AuCu in #221, +1.2% (001) biaxial strain; HSE06; computed band-gap energy: 0.00 eV